Calculated properties

formula & symmetry & case & theory & remark & result \\
\hline
rhombohedral Mg-La-Al compound Mg₂La₃Al₇ & R3̄m, No. 166 & - & MS-B86bl & - & density of states within about 0.4 eV of the Fermi level 0.419 states/eV per atom \\
layered LiRhO₂ & - & Na on the Li site, on 1 of 13 sublattice sites & mBEEF & doubtful: it includes the strain energy of another functional's geometry & substitution energy 0.59 eV \\
CdZnSeTe & I212121 & Hg substituting for Zn, 1 in 8 & hybrid DFT (HSE06) & - & substitution energy 0.93 eV \\
tetragonal zirconium aluminum molybdenum nitride (ZrAlMoN₃) & I4mm, No. 107 & (110) slab, 4.3 Å thick & DFT (LDA) & doubtful & density of states within about 0.2 eV of the Fermi level 0.530 states/eV per atom \\
tetragonal Rh-Pd-Zn compound RhPd₄Zn₅ & P4/mmm, No. 123 & - & DFT (r2SCAN) & - & lattice constant a 3.048 Å; lattice constant c 14.82 Å; density 10.32 g/cm³; mean distance to the nearest neighbour 2.601 Å; shortest distance between two atoms 2.579 Å \\
Zr2TiNbN4 & P4mm & (110) surface, 6.7 Å film & vdW-DF3-opt2 & - & work function 2.99 eV \\
tetragonal Y₄CS₃ & I4/mmm, No. 139 & - & r²SCAN+D3(BJ) & - & volume 19.9 Å³ per atom \\
tetragonal tin telluride (Sn₃Te) & P4/mmm, No. 123 & - & WC & - & density of states within about 0.4 eV of the Fermi level 0.445 states/eV per atom \\
rhombohedral manganese gold carbide (Mn₂AuC) & R3̄m, No. 166 & (112̄0) slab, 4.3 Å thick & DFT (r2SCAN) & doubtful & work function 4.21 eV \\
orthorhombic Zr₂TiSiO₈ & Cmm2, No. 35 & neutral Ti monovacancy, 48-atom cell, μi = μi(pure element) & MACE-MPA-0+D3(BJ) (machine-learned potential) & - & defect formation energy 13.44 eV \\
SrAuZn3 & I4mm & neutral Sr vacancy, 25-atom cell & hybrid DFT (HSE06) & - & density of states within about 0.4 eV of the Fermi level 0.407 states/eV per atom \\
hexagonal tantalum molybdenum nitride (Ta₂MoN₃) & P6̄2m, No. 189 & - & HISS & - & density of states within about 0.4 eV of the Fermi level 0.420 states/eV per atom \\
monoclinic platinum bismuth antimonide (Pt₁₆BiSb) & C2/m, No. 12 & - & PET-OMat-S (machine-learned potential) & - & shear modulus (Hill average) 21.79 GPa; Young's modulus (Hill average) 63.15 GPa; highest zone-centre vibration of the computed cell 170.1 cm⁻¹; energy of mixing from Pt8Sb and Pt8Bi in the I4/mmm structure 1.108 meV/atom; Poisson's ratio (Hill average) 0.449; longitudinal speed of sound in a polycrystal 3.474 km/s \\
tetragonal Mn-Cu-Zn-Al compound MnCu₄ZnAl₂ & P4/mmm, No. 123 & - & DFT (r2SCAN) & - & density of states within about 0.4 eV of the Fermi level 0.319 states/eV per atom; spin polarisation near the Fermi level -20.55 %; largest spin moment on one atom 3.672 μB \\
trigonal KCdSbCl₆ & P312, No. 149 & neutral interstitial Sb, 27-atom simulation cell & MS2 & - & net spin moment of the cell 1 μB; largest spin moment on one atom 0.300 μB \\
monoclinic gallium aluminum arsenide (GaAl₅As₆) & P2, No. 3 & neutral interstitial As, 24-atom cell, μi = μi(pure element) & DFT (PBEsol) & - & defect formation energy 3.27 eV \\
Sr2LaCu9 & C2/m & - & DFT (r2SCAN) & - & density of states within about 0.4 eV of the Fermi level 0.505 states/eV per atom \\
tetragonal Ga-Al compound Ga₂Al & P4/mmm, No. 123 & - & r²SCAN+D3(BJ) & - & volume 17.4 Å³ per atom \\
tetragonal Lu-Ru-Al compound Lu₃Ru₂Al & P4/mmm, No. 123 & - & DFT (r2SCAN) & - & lattice constant a 3.385 Å; lattice constant c 10.20 Å; density 10.71 g/cm³; mean distance to the nearest neighbour 2.887 Å; mean distance from Lu to its 13 nearest neighbours 3.093 Å \\
monoclinic yttrium cobalt telluride (Y₃CoTe) & P2₁/m, No. 11 & (110) slab, 6.9 Å thick & DFT (LDA) & doubtful: it includes the strain energy of another functional's geometry & surface energy 1.30 J/m² \\
tetragonal Y-Sc-In compound Y₂ScIn₂ (100) surface & P4/mbm, No. 127 & 11.7 Å thick & DFT (PBEsol) & - & work function 3.36 eV \\
monoclinic PdTeO₃ & P2₁/m, No. 11 & - & optB86b-vdW & - & calculated widest gap near the Fermi level 0.497 eV; calculated gap between filled and empty levels 0.497 eV \\
Co4Ga3Sn & R-3m & Sb substituting for Sn, 1 in 4 & DFT (PBEsol) & - & density of states within about 0.4 eV of the Fermi level 0.582 states/eV per atom; spin polarisation near the Fermi level 5.78 %; largest spin moment on one atom 0.626 μB \\
fluorite NpO₂ (110) surface & - & 9.4 Å thick & DFT (r2SCAN) & - & net moment 1.00 μB per atom \\